Calculated properties

FeB-type YNi (010) surface in Pnma, #62, 10.3 Å slab / PBE / mean nearest-neighbour distance: 2.609 Å / film thickness measured between the outermost atomic centers: 8.117 Å / minimum nearest-neighbour distance: 2.396 Å
cubic InGa (110) surface in Pm-3m, #221, 12.5 Å slab / r2SCAN (remark: doubtful) / N(E) within ~0.2 eV of E_F: 0.489 states/eV per atom
hexagonal RhCo in P-6m2, #187, nickel replacing cobalt, 1 of 18 replaced / PET-OMat-S (machine-learned potential) / energy of substitution: -0.01 eV
orthorhombic BiSeCl (001) surface in Pnma, #62, 11.7 Å slab / PBE / E_surf: 0.07 J/m2
trigonal Cu2GaInO4 in P-3m1, #164, neutral gallium on the copper site, calculated in a cell of 32 atoms / HSE03 / computed largest energy gap near the Fermi level: 0.795 eV / computed highest occupied to lowest unoccupied eigenvalue gap: 0.795 eV
monoclinic Si8C7Ge in Pm, #6 / PBE / N(E) within ~0.4 eV of E_F: 0.081 states/eV per atom
hexagonal WCu5 in P6322, #182, niobium replacing tungsten, Nb doping level: 25% / r2SCAN / N(E) within ~0.4 eV of E_F: 0.601 states/eV per atom
Ba3Al2Si2, thin (010)-oriented layer, thickness ~10 Å, Sr replacing the outermost Ba atoms / PBE / workfunction: 2.87 eV
orthorhombic Ni2CuAl3 in Cmmm, #65, neutral nickel on the copper site, 24-atom cell, chemical potentials of the pure elements / RPBE (remark: doubtful: it includes the strain energy of another functional's geometry) / ΔE_f: -0.94 eV
Hf3W3C5 in Cm / PET-OMat-S (machine-learned potential) / formation energy per atom: -0.51 eV per atom
In2TeS in P3m1 / PBEsol+D3 (remark: doubtful: the gap is so narrow that the bands may be crossed or inverted) / computed VBM–CBM gap: 0.14 eV
orthorhombic WZrMo2Se8 in Pmm2, #25 / optB88-vdW (remark: doubtful: it includes the strain energy of another functional's geometry) / formation energy per atom: -0.73 eV per atom
MoReS2Se2 in Cm, sheet, 2 layers / PBE+D3(BJ) / energy of cleavage: 0.64 J/m2
C49 ZrSi2 (110) surface, 3.6 Å slab / PBEsol / computed VBM–CBM gap: 0.00 eV; vs measured: bulk ZrSi2 (Cmcm): band gap 0 eV (metallic, no gap)
tetragonal LiH2N in P42/ncm, #138, manganese replacing lithium, Mn doping level: 25% / PBE+D3(BJ) (remark: doubtful: the moment doesn't fit the electron count, so bands are partly filled on this k-mesh) / cell spin magnetic moment: 4.239 μB / largest local spin magnetic moment μ_spin: 3.734 μB
monoclinic CoPtSi2 (001) surface in P21, #4, 14.1 Å slab / PBE / N(E) within ~0.2 eV of E_F: 0.338 states/eV per atom